Relaxed structures from a DFT study of Se on P's site in InAl3P4 (P-43m)

They can include metastable forms and reference structures, such as a clean host or a free molecule. Learned potentials proposed many of the starting structures, and made any amorphous part.

A periodic cell (Al18In6P23Se, charge +1), relaxed in r2SCAN:
48
Lattice="-5.5794 -5.5794 5.5794 -5.5794 5.5794 5.5794 -5.5794 0 -11.1589" pbc="T T T"
P -7.046 -1.467 -9.683
P -7.043 1.438 -7.024
Al -8.288 -2.713 -5.661
In -5.568 0.003 -5.566
Al -8.37 2.785 -5.572
Se -9.713 -4.132 -4.141
P -7.03 -1.455 -4.112
P -9.7 1.455 -4.126
Al -8.365 0.013 -2.791
Al -2.795 -0.002 -2.796
Al -11.145 2.784 -2.795
Al -5.572 2.788 -2.78
Al -11.237 -2.715 -2.715
P -7.028 -4.107 -1.455
P -15.257 -1.466 -1.473
P -9.685 -1.458 -1.461
P -4.121 -1.453 -1.458
P -12.597 1.439 -1.466
P -7.032 1.458 -1.457
P -9.709 4.116 -1.444
Al -8.369 -2.794 0.012
In -11.132 0.004 0.006
In -5.583 -0.006 -0.009
Al -8.354 2.787 0.006
P -12.596 -1.462 1.441
P -4.131 1.453 1.446
P -9.703 -4.12 1.462
P -7.034 -1.455 1.452
P -9.687 1.455 1.457
P -7.031 4.13 1.457
Al -5.576 -2.787 2.771
Al -8.359 -0.002 2.792
Al -2.804 0.012 2.779
Al -11.138 2.785 2.784
Al -5.58 2.784 2.777
Al -13.866 -0.072 2.866
P -7.048 -4.098 4.108
P -9.699 -1.45 4.12
P -4.138 -1.444 4.115
P -7.034 1.464 4.12
In -5.684 5.478 5.467
Al -8.387 -2.788 5.58
In -11.158 -0.006 5.576
In -5.582 0.02 5.572
Al -8.377 2.786 5.572
P -7.041 -1.445 7.017
P -9.707 1.458 7.026
Al -8.373 0.012 8.352

A periodic cell (Al18In6P23Se, charge -1), relaxed in r2SCAN:
48
Lattice="-5.5794 -5.5794 5.5794 -5.5794 5.5794 5.5794 -5.5794 0 -11.1589" pbc="T T T"
P -7.06 -1.49 -9.612
P -7.033 1.442 -7.024
Al -8.318 -2.74 -5.641
In -5.569 -0.001 -5.585
Al -8.347 2.779 -5.557
Se -9.79 -4.197 -4.211
P -7.036 -1.463 -4.126
P -9.711 1.438 -4.138
Al -8.371 0.017 -2.804
Al -2.761 0.003 -2.764
Al -11.131 2.779 -2.774
Al -5.572 2.771 -2.791
Al -11.221 -2.737 -2.743
P -7.057 -4.114 -1.471
P -15.193 -1.49 -1.475
P -9.697 -1.46 -1.472
P -4.117 -1.454 -1.462
P -12.602 1.444 -1.459
P -7.037 1.456 -1.464
P -9.687 4.111 -1.448
Al -8.385 -2.806 0.001
In -11.153 0 -0.005
In -5.576 -0.003 -0.019
Al -8.352 2.771 0.011
P -7.04 -1.445 1.433
P -4.134 1.45 1.444
P -9.705 -4.133 1.456
P -12.6 -1.46 1.457
P -9.698 1.444 1.456
P -7.028 4.134 1.458
Al -5.578 -2.757 2.758
Al -13.92 -0.034 2.814
Al -8.345 -0.002 2.805
Al -2.8 0.004 2.789
Al -11.151 2.773 2.781
Al -5.574 2.819 2.801
P -7.062 -4.031 4.097
P -4.121 -1.453 4.101
P -9.712 -1.443 4.117
P -7.018 1.461 4.13
In -5.965 5.182 5.195
Al -8.394 -2.754 5.584
In -11.171 0.001 5.568
In -5.596 -0.043 5.553
Al -8.35 2.818 5.574
P -7.052 -1.443 7.035
P -9.711 1.455 7.016
Al -8.374 0.004 8.357

A periodic cell (Al36In12P47Se, charge +1), relaxed in r2SCAN:
96
Lattice="5.5794 11.1589 5.5794 5.5794 5.5794 -11.1589 -5.5794 11.1589 -5.5794" pbc="T T T"
P 1.444 15.271 -12.598
Al 2.797 13.937 -11.148
In 0.001 16.746 -11.139
Al 2.784 19.52 -11.144
P 4.118 9.715 -9.721
P 1.456 12.61 -9.702
P -1.456 15.279 -9.706
P 4.128 15.281 -9.705
P 1.458 18.191 -9.692
P 4.124 20.859 -9.709
Al 2.784 11.161 -8.364
Al 5.58 13.948 -8.368
Al 0.01 13.953 -8.378
Al 2.793 16.729 -8.367
Al 5.574 19.523 -8.372
Al 2.786 22.304 -8.37
Al 5.585 25.088 -8.369
Al 5.495 8.448 -8.29
P -1.448 12.604 -7.051
P 4.108 7.025 -7.028
P 1.455 9.699 -7.037
P 7.04 9.704 -7.03
P 4.119 12.618 -7.041
P 1.454 15.28 -7.034
P 7.03 15.285 -7.031
P 4.116 18.195 -7.042
P 1.452 20.857 -7.033
P 7.028 20.858 -7.037
P 4.116 23.773 -7.045
Al -2.709 14.027 -5.664
Al 2.782 8.374 -5.57
In 0.022 11.166 -5.579
In 5.569 11.171 -5.574
Al 2.791 13.949 -5.58
Al 8.351 13.932 -5.583
In 5.572 16.743 -5.582
In 0.007 16.751 -5.591
Al 2.789 19.525 -5.583
Al 8.348 19.527 -5.576
In 5.575 22.321 -5.584
P 1.458 7.03 -4.124
P -1.438 9.692 -4.138
P 4.127 9.701 -4.127
Se -4.129 12.606 -4.13
P 1.468 12.611 -4.122
P 7.034 12.607 -4.117
P -1.449 15.284 -4.12
P 4.127 15.278 -4.13
P 9.692 15.265 -4.111
P 1.464 18.187 -4.126
P 7.032 18.195 -4.119
P 4.125 20.859 -4.129
Al 2.796 5.581 -2.796
Al 0.012 8.358 -2.784
Al 5.579 8.37 -2.789
Al 2.793 11.149 -2.788
Al 0.015 13.94 -2.796
Al 5.577 13.946 -2.791
Al 2.79 16.725 -2.794
Al 8.351 16.734 -2.791
Al -0.003 19.512 -2.809
Al 5.574 19.527 -2.789
Al 2.789 22.313 -2.809
Al -2.71 11.068 -2.71
P 1.439 4.135 -1.463
P -1.466 7.038 -1.468
P 4.118 7.039 -1.462
P 1.455 9.701 -1.453
P -1.458 12.623 -1.459
P 4.118 12.615 -1.464
P 1.452 15.279 -1.458
P 7.032 15.28 -1.455
P -1.459 18.196 -1.461
P 4.115 18.194 -1.465
P 1.471 20.844 -1.468
In 0 5.608 -0.001
Al 2.792 8.368 0
In 0.007 11.155 0.006
In 5.579 11.164 -0.01
Al 2.788 13.944 -0.006
Al 8.371 13.948 -0.006
In -0.003 16.736 -0.005
In 5.576 16.741 -0.006
Al 2.791 19.508 0.005
P 4.129 9.706 1.449
P 4.124 15.279 1.447
P 1.46 7.04 1.459
P 1.455 12.619 1.454
P 7.041 12.615 1.451
P 1.459 18.186 1.458
Al 2.787 5.584 2.786
Al 2.775 11.148 2.774
Al 5.584 13.948 2.768
Al 2.79 16.723 2.788
P 4.102 12.638 4.101
In 5.463 11.051 5.461

A periodic cell (Al18In6P23Se, charge +1), relaxed in HSE06:
48
Lattice="-5.5794 -5.5794 5.5794 -5.5794 5.5794 5.5794 -5.5794 0 -11.1589" pbc="T T T"
P -7.044 -1.461 -9.685
P -7.04 1.435 -7.018
Al -8.288 -2.712 -5.659
In -5.566 0.001 -5.568
Al -8.37 2.786 -5.57
Se -9.718 -4.136 -4.144
P -7.027 -1.45 -4.114
P -9.704 1.452 -4.13
Al -8.365 0.015 -2.791
Al -2.795 0 -2.796
Al -11.146 2.784 -2.795
Al -5.573 2.788 -2.78
Al -11.238 -2.715 -2.715
P -15.258 -1.464 -1.472
P -9.686 -1.457 -1.46
P -4.122 -1.452 -1.457
P -12.594 1.435 -1.46
P -7.029 1.455 -1.452
P -7.025 -4.111 -1.449
P -9.71 4.118 -1.443
Al -8.369 -2.794 0.013
In -11.131 0.001 0.004
In -5.582 -0.009 -0.011
Al -8.354 2.787 0.007
P -12.594 -1.457 1.439
P -7.032 -1.45 1.45
P -4.135 1.45 1.442
P -9.707 -4.124 1.458
P -9.691 1.451 1.453
P -7.029 4.135 1.455
Al -5.577 -2.787 2.771
Al -8.359 0.001 2.792
Al -2.805 0.014 2.78
Al -11.139 2.785 2.784
Al -5.581 2.784 2.777
Al -13.866 -0.07 2.866
P -7.045 -4.101 4.113
P -9.7 -1.448 4.121
P -4.139 -1.442 4.116
P -7.031 1.461 4.125
In -5.683 5.476 5.465
Al -8.387 -2.788 5.581
In -11.156 -0.009 5.574
In -5.581 0.017 5.57
Al -8.377 2.786 5.574
P -7.038 -1.44 7.014
P -9.712 1.454 7.023
Al -8.374 0.015 8.352

A periodic cell (Al18In6P23Se, net moment 1 μB), relaxed in HSE06:
48
Lattice="-5.5794 -5.5794 5.5794 -5.5794 5.5794 5.5794 -5.5794 0 -11.1589" pbc="T T T"
P -7.047 1.439 -7.031
Al -8.286 -2.693 -5.679
In -5.58 -0.015 -5.588
Al -8.374 2.791 -5.58
Se -9.717 -4.129 -4.145
P -7.032 -1.459 -4.119
P -9.71 1.447 -4.138
Al -8.381 0.001 -2.806
Al -2.8 0.003 -2.806
Al -11.153 2.791 -2.8
Al -5.575 2.769 -2.787
Al -11.256 -2.694 -2.715
P -7.041 -4.131 -1.464
P -9.694 -1.462 -1.461
P -4.129 -1.458 -1.469
P -12.606 1.44 -1.474
P -7.044 1.445 -1.466
P -9.708 4.104 -1.451
Al -8.371 -2.809 0.003
In -11.157 -0.012 -0.01
In -5.585 -0.001 -0.017
Al -8.361 2.767 0.004
P -9.714 -4.132 1.443
P -12.603 -1.472 1.441
P -7.042 -1.454 1.44
P -9.708 1.443 1.446
P -4.132 1.442 1.441
P -7.038 4.125 1.445
Al -5.594 -2.798 2.76
Al -13.887 -0.087 2.843
Al -8.368 0.007 2.784
Al -2.798 -0.007 2.779
Al -11.15 2.768 2.783
Al -5.592 2.773 2.763
P -7.05 -4.115 4.109
P -9.706 -1.456 4.11
P -4.145 -1.454 4.096
P -7.036 1.454 4.119
P -4.112 4.099 4.097
In -5.695 5.442 5.461
Al -8.395 -2.799 5.567
In -11.158 -0.004 5.57
In -5.585 -0.011 5.566
Al -8.391 2.774 5.562
P -7.058 -1.449 7.009
P -9.714 1.447 7.027
P -7.06 4.099 7.045
Al -8.377 -0.007 8.357

A periodic cell (Al18In6P23Se, charge +1), relaxed in DD-RSH-CAM:
48
Lattice="-5.5794 -5.5794 5.5794 -5.5794 5.5794 5.5794 -5.5794 0 -11.1589" pbc="T T T"
P -7.046 -1.467 -9.683
P -7.043 1.438 -7.024
Al -8.288 -2.713 -5.661
In -5.568 0.003 -5.566
Al -8.37 2.785 -5.572
Se -9.713 -4.132 -4.141
P -7.03 -1.455 -4.112
P -9.7 1.455 -4.126
Al -8.365 0.013 -2.791
Al -2.795 -0.002 -2.796
Al -11.145 2.784 -2.795
Al -5.572 2.788 -2.78
Al -11.237 -2.715 -2.715
P -7.028 -4.107 -1.455
P -15.257 -1.466 -1.473
P -9.685 -1.458 -1.461
P -4.121 -1.453 -1.458
P -12.597 1.439 -1.466
P -7.032 1.458 -1.457
P -9.709 4.116 -1.444
Al -8.369 -2.794 0.012
In -11.132 0.004 0.006
In -5.583 -0.006 -0.009
Al -8.354 2.787 0.006
P -12.596 -1.462 1.441
P -4.131 1.453 1.446
P -9.703 -4.12 1.462
P -7.034 -1.455 1.452
P -9.687 1.455 1.457
P -7.031 4.13 1.457
Al -5.576 -2.787 2.771
Al -8.359 -0.002 2.792
Al -2.804 0.012 2.779
Al -11.138 2.785 2.784
Al -5.58 2.784 2.777
Al -13.866 -0.072 2.866
P -7.048 -4.098 4.108
P -9.699 -1.45 4.12
P -4.138 -1.444 4.115
P -7.034 1.464 4.12
In -5.684 5.478 5.467
Al -8.387 -2.788 5.58
In -11.158 -0.006 5.576
In -5.582 0.02 5.572
Al -8.377 2.786 5.572
P -7.041 -1.445 7.017
P -9.707 1.458 7.026
Al -8.373 0.012 8.352

A periodic cell (Al18In6P23Se, net moment 1 μB), relaxed in DD-RSH-CAM with forces of up to 0.10 eV/Å left:
48
Lattice="-5.5794 -5.5794 5.5794 -5.5794 5.5794 5.5794 -5.5794 0 -11.1589" pbc="T T T"
P -7.046 1.442 -7.032
Al -8.288 -2.696 -5.675
In -5.583 -0.014 -5.583
Al -8.373 2.789 -5.577
Se -9.731 -4.14 -4.162
P -7.033 -1.464 -4.115
P -9.714 1.443 -4.143
Al -8.382 0.001 -2.81
Al -2.795 0.003 -2.801
Al -11.149 2.79 -2.8
Al -5.574 2.767 -2.786
Al -11.246 -2.697 -2.717
P -7.046 -4.125 -1.471
P -9.688 -1.464 -1.461
P -4.128 -1.456 -1.466
P -12.604 1.443 -1.475
P -7.049 1.447 -1.469
P -9.708 4.105 -1.449
Al -8.371 -2.812 0.006
In -11.155 -0.012 -0.012
In -5.587 0.004 -0.015
Al -8.36 2.768 0.005
P -9.711 -4.133 1.449
P -12.601 -1.474 1.441
P -7.042 -1.456 1.441
P -9.706 1.444 1.446
P -4.132 1.446 1.446
P -7.036 4.125 1.447
P -1.483 -1.481 1.476
Al -5.591 -2.799 2.759
Al -13.892 -0.084 2.837
Al -8.368 0.006 2.784
Al -2.801 -0.004 2.783
Al -11.144 2.767 2.784
Al -5.59 2.777 2.769
P -7.048 -4.109 4.109
P -9.708 -1.456 4.11
P -4.147 -1.455 4.097
P -7.039 1.457 4.115
In -5.694 5.436 5.459
Al -8.399 -2.8 5.566
In -11.164 0.001 5.566
In -5.596 -0.013 5.565
Al -8.387 2.778 5.561
P -7.062 -1.457 7.013
P -9.712 1.449 7.023
Al -8.374 -0.002 8.353
P -9.678 -1.482 9.672
